Simulation summary

crystal  symmetry  theory  remark  energy of mixing from PdAu3 and PdCd3 in the I4/mmm structure [meV/atom]
AuCd2Pd  Fmmm  WC  doubtful: it includes the strain energy of another functional's geometry  -114.8